We ran DFT (r2SCAN) on Ba₅SSe₄ (No. 71) (under uniaxial strain of +2.4% in the [010] direction) and found that its lowest Γ-point phonon frequency excluding acoustic modes (imaginary reported as negative) is 48.99 cm-1, its average high-frequency dielectric constant is 4.643 and its directionally averaged long-wavelength refractive index is 2.155.

We ran DFT (r2SCAN) on Mg₄SeTe₃ (No. 160) and found that its lowest Γ-point phonon frequency excluding acoustic modes (imaginary reported as negative) is 32.69 cm-1.

We ran BEEF-vdW on Al₂In₃AsSb₄ (No. 160) ((0001) plane strained biaxially by -1%) and found that its lowest Γ-point phonon frequency excluding acoustic modes (imaginary reported as negative) is 24.70 cm-1.

We ran DFT (LDA) on Nb₂HfSe₆ (No. 162) and found that its lowest Γ-point phonon frequency excluding acoustic modes (imaginary reported as negative) is 90.51 cm-1.

We ran hybrid DFT (HSE06) on Al₂Ru₃Si (No. 123) and found that its lowest Γ-point phonon frequency excluding acoustic modes (imaginary reported as negative) is 99.83 cm-1.

When W₃S₂Se₄ (No. 156) is calculated with rVV10, the lowest Γ-point phonon frequency excluding acoustic modes (imaginary reported as negative) is 15.20 cm-1.

We ran DFT (PBEsol) on Ga2Al3N5 (R3m) and found that its lowest Γ-point phonon frequency excluding acoustic modes (imaginary reported as negative) is 93.32 cm-1, its average high-frequency dielectric constant is 5.062, its average lattice thermal conductivity at 300 K is 122.6 W/m-K, its κ_lat ⊥ c at 300 K is 147.5 W/m-K, its average lattice thermal conductivity of the isotopically pure crystal at 300 K is 130.6 W/m-K and its directionally averaged long-wavelength refractive index is 2.250.

We ran r2SCAN+D3(BJ)-ATM on rocksalt calcia (No. 225) ((111) plane strained biaxially by +0.8%) and found that its lowest Γ-point phonon frequency excluding acoustic modes (imaginary reported as negative) is 281.4 cm-1, its average high-frequency dielectric constant is 3.523, its directionally averaged long-wavelength refractive index is 1.877 and its signed birefringence (nε − nω) is -0.006. As measured, unstrained CaO (Fm-3m) has an electronic permittivity of 3.28 (square of refractive index, labelled sodium D line) and a refractive index of 1.837 (single crystal, at 589 nm, 298 K).

We ran PET-OMAD-S (machine-learned potential) on In4Ga2N3As3 (P3m1) and found that its lowest Γ-point phonon frequency excluding acoustic modes (imaginary reported as negative) is 23.50 cm-1.

We ran DFT (r2SCAN) on Ge₃As₄ (No. 220) and found that its lowest Γ-point phonon frequency excluding acoustic modes (imaginary reported as negative) is 54.45 cm-1.

When nickel titanium (No. 129) is calculated with DFT (PBEsol), the lowest Γ-point phonon frequency excluding acoustic modes (imaginary reported as negative) is 153.7 cm-1.

We ran DFT (r2SCAN) on TiNbGe (No. 139) and found that its lowest Γ-point phonon frequency excluding acoustic modes (imaginary reported as negative) is 105.5 cm-1.

We ran DFT (r2SCAN) on AgIrTe₄ (No. 10) (at 1 gigapascals) and found that its lowest Γ-point phonon frequency excluding acoustic modes (imaginary reported as negative) is 58.13 cm-1.

When AuIrHf₄ (No. 123) (under uniaxial strain of +2% in the [001] direction) is calculated with PET-OMat-S (machine-learned potential), the lowest Γ-point phonon frequency excluding acoustic modes (imaginary reported as negative) is 60.86 cm-1.

We ran DFT (LDA) on Ga₂Ru (No. 70) (at 4.5 gigapascals) and found that its lowest Γ-point phonon frequency excluding acoustic modes (imaginary reported as negative) is 88.74 cm-1.

We ran r2SCAN+D3(BJ) on B₂BrI₅ (No. 6) (at 8 gigapascals) and found that its lowest Γ-point phonon frequency excluding acoustic modes (imaginary reported as negative) is 56.16 cm-1.